{"compound": "monoclinic HfZr₂O (311̄)", "space_group": "C2/c", "method": "r2SCAN", "γ_surf [J/m2]": 1.97}
{"compound": "triclinic Pt₇Sn₈RuS₈", "space_group": "P1", "method": "r2SCAN", "average volume per atom [Å^3/atom]": 19.5}
{"compound": "tetragonal Nd₂PdSb₄", "space_group": "P4̄m2", "method": "r²SCAN+rVV10", "bulk modulus K [GPa]": 73}
{"compound": "Pd8Ge2As", "space_group": "C2/m", "method": "r2SCAN", "bulk modulus K [GPa]": 161}
{"compound": "Ti2Zn3Al3", "space_group": "Pmmm", "method": "r²SCAN+rVV10", "elongation of the equilibrium morphology": 1.04, "Wulff shape flatness": 1.023, "fractional area of the dominant set of symmetry-equivalent faces on the Wulff polyhedron [%]": 28, "weighted surface energy of the Wulff shape [J/m2]": 2.09, "nanoparticle formation energy (size 5 nm) [eV atom⁻¹]": -0.156, "Wulff shape sphericity Ψ": 0.96}
{"compound": "cubic MgHf₃N₄", "space_group": "Pm3̄m", "system": "F interstitial", "method": "r2SCAN", "binding energy of a single interstitial F atom [eV]": 0.42, "V(host + one F atom) − V(host) [Å^3]": 10.3, "change in total cell magnetisation on addition of one fluorine atom [Bohr magnetons]": 0.00}
{"compound": "Ba2(O2)F2", "space_group": "C2/m", "method": "r²SCAN+rVV10", "average volume per atom [Å^3/atom]": 17.8}
{"compound": "zircon-type hafnium silicate", "system": "neutral O-site vacancy", "method": "HSE06", "change in net magnetic moment per vacancy [Bohr magnetons]": 0.00}
{"compound": "scheelite-type lutetium orthovanadate", "method": "HSE06", "calculated energy gap [eV]": 4.18, "measured": "LuVO4 (I41/amd): band gap 3.8 eV (single crystal)"}
{"compound": "orthorhombic Sr₃In₃Al", "space_group": "Imm2", "method": "r²SCAN+rVV10", "bulk modulus K [GPa]": 31}
{"compound": "Rb2Sn2Te3", "space_group": "P21/c", "method": "r²SCAN+rVV10", "ρ [g/cm³]": 4.76, "energy relative to competing phases [meV/atom]": 45, "energy of cohesion [eV atom⁻¹]": 3.01}
{"compound": "tetragonal Ta₅W₄ (310)", "space_group": "I4/mmm", "method": "r2SCAN", "workfunction [eV]": 3.96}
{"compound": "Tm2MgTiO6", "space_group": "P21/c", "method": "the study of doping limits (r²SCAN, against HSE06's band edges)", "n-type dopability limit below the conduction-band minimum (CBM) [eV]": 0.33, "p-type doping limit above the VBM [eV]": 1.93, "doping limit (lesser of n-type and p-type) [eV]": 0.33}
{"compound": "triclinic Pd₁₃Si₂ (012)", "space_group": "P1̄", "method": "r2SCAN", "γ_surf [J/m2]": 1.51}
{"compound": "rhombohedral HfAl₈C₇", "space_group": "R3̄m", "method": "r2SCAN", "bulk modulus K [GPa]": 181}
{"compound": "orthorhombic Te₂SeO₇", "space_group": "Pmn2₁", "system": "In on the Te site", "method": "the study of a defect (r²SCAN+rVV10, against HSE06's band edges)", "mid-gap defect formation energy in the most favourable chemical-potential limit [eV]": 0.69}